Simulation summary

Task: estimate the r2SCAN meta-GGA result for AlTiN (space group I-4m2) (remark: doubtful: the average over energy may be far from the value at the Fermi level itself, and can even change the other way).
Answer: D(E) averaged from about 0.4 eV below to about 0.4 eV above EF 0.540 states/eV per atom

Q: What does WC give for Zn₂HgCdMg₄Se₈ (space group Pm) (remark: doubtful: it includes the strain energy of another functional's geometry)?
A: The formation energy per atom is -0.87 eV atom⁻¹.

Task: estimate the r²SCAN+rVV10 result for Ag substituting for Ni in SrCuNiP2 (space group I-4m2) (1 in 5).
Answer: substitution energy 0.99 eV

Q: What does MACE-MPA-0 (machine-learned potential) give for a neutral In vacancy (VIn) (site 2 of 2) in In₃AuMg₁₂ (space group P4/mmm) (32-atom supercell, elemental reference states)?
A: The formation energy is 1.10 eV.

Q: What does HISS give for a (110)-oriented Al₂ZnNi₃ surface (space group P4/mmm) (t_film = 6.1 Å)?
A: The calculated energy gap is 0.00 eV.

Q: What does r²SCAN+D3(BJ) give for As substituting for Se (site 4 of 5) in Zr2Pt3Se10 (space group P-3m1) (1 in 30)?
A: The length of lattice vector a is 3.742 Å, the unit-cell parameter c is 27.83 Å, the doped-site bond distance d_avg, averaged over the 3 nearest neighbours is 2.654 Å and the relative change in volume per atom is -1.589 %.

Q: What does HSE06 hybrid DFT give for Pb at the Ga position (PbGa) in a sheet of GaIn₃Se₃S (on 1 of 4 sublattice sites) (remark: doubtful: it includes the strain energy of another functional's geometry)?
A: The substitution energy is 1.59 eV.

Task: estimate the r2SCAN meta-GGA result for the (001) surface of Au2Ag3Zn6 (space group C2/m) (10.0 Å film).
Answer: avg. NN distance rNN 2.607 Å, extent of the slab's atomic coordinates along the surface normal 8.053 Å and shortest interatomic distance 2.502 Å

Q: What does r2SCAN meta-GGA give for a (100)-oriented IrCoLaGe₂ surface (space group I-4m2) (t_film = 8.2 Å)?
A: The D(E) averaged from about 0.2 eV below to about 0.2 eV above EF is 0.533 states/eV per atom.

Task: estimate the r²SCAN+D3(BJ)+SOC result for a (010)-oriented Sn₂RuLa₅ surface (space group Pbam) (t_film = 18.7 Å) (remark: doubtful: it includes the strain energy of another functional's geometry).
Answer: surface energy per unit area 1.03 J/m2

Task: estimate the rev-vdW-DF2 result for InSbS (space group Pm).
Answer: atomic volume 30.7 A^3/atom

Task: estimate the DFT (PBEsol) result for Ga at the Cd position (GaCd) (site 3 of 3) in Zn₂Cd₃S₃Te₂ (space group Cm) (on 1 of 9 sublattice sites) (remark: doubtful: the moment doesn't fit the electron count, so bands are partly filled on this k-mesh).
Answer: total magnetization of the cell 0.556 μB and largest atomic spin magnetic moment 0.099 μB

Q: What does TM give for a (010)-oriented InLiK₂As₂ surface (space group Cmce) (t_film = 7.8 Å)?
A: The conduction band minimum below the vacuum level is 1.32 eV.

Task: estimate the BEEF-vdW result for AlAuNb₄C₂ (space group P-6m2).
Answer: D(E) averaged from about 0.2 eV below to about 0.2 eV above EF 0.395 states/eV per atom

Task: estimate the PBEsol+SOC result for a (100)-oriented FeYB surface (space group P4/nmm) (t_film = 7.0 Å).
Answer: E_vac − EF 3.80 eV

Q: What does r2SCAN meta-GGA give for Li at the Cu position (LiCu) in CuCa₄ (space group Cc) (on 1 of 6 sublattice sites)?
A: The substitution energy is 0.04 eV.

Task: estimate the r2SCAN meta-GGA result for In at the Mn position (InMn) in SnMnTl₂Cl₆ (space group R-3) (on 1 of 4 sublattice sites) (remark: not the ground state).
Answer: length of lattice vector a 7.440 Å, unit-cell parameter c 18.08 Å, doped-site bond distance d_avg, averaged over the 6 nearest neighbours 2.704 Å and relative change in volume per atom 1.238 %

Q: What does HISS give for a (101)-oriented AlFe₂ surface (space group I4/mmm) (t_film = 13.6 Å) (remark: doubtful: it includes the strain energy of another functional's geometry)?
A: The surface energy per unit area is 1.81 J/m2.

Q: What does DFT (PBEsol) give for Al₅RuMn₂ (space group Imm2)?
A: The density ρ is 5.460 g/cm3, the avg. NN distance rNN is 2.516 Å, the length of lattice vector a is 4.305 Å, the cell length b is 4.305 Å, the unit-cell parameter c is 22.70 Å and the average distance from Mn to its 8 nearest neighbors is 2.541 Å.

Task: estimate the vdW-DF2 result for a (11-20)-oriented NiPdCo₂ surface (space group P-6m2) (t_film = 5.1 Å).
Answer: magnetic moment 1.18 μB/atom

Q: What does HISS give for a (010)-oriented Ag₂Au₈Cr surface (space group P-1) (t_film = 9.8 Å) (remark: not the ground state)?
A: The spin polarization near the Fermi level is 9.12 % and the largest atomic spin magnetic moment is 4.210 μB.

Q: What does r2SCAN meta-GGA give for Cd₆SSe₂Te₃ (space group Cm)?
A: The length of lattice vector a is 16.49 Å, the cell length b is 4.461 Å and the unit-cell parameter c is 10.60 Å.

Task: estimate the DFT-LDA result for a (11-20)-oriented strontium digermanide surface (space group R-3m) (t_film = 8.2 Å) (remark: doubtful: the gap is so narrow that the bands may be crossed or inverted).
Answer: calculated minimum direct band gap 0.079 eV

Q: What does DFT (PBEsol) give for a (001)-oriented neodymium monophosphide surface (space group Fm-3m) (t_film = 5.8 Å)?
A: The magnetic moment is 1.50 μB/atom.